First-principles data

B4 CaO with 4 Be_Ca per 16 f.u. (one quasi-random cell, stress-free) was studied in LDA (remark: not checked against measurements; the wurtzite cell is probably only metastable; the wurtzite cell's phonons weren't tested), where its ΔE relative to the rocksalt (B1) structure equals 91.5 meV per formula unit.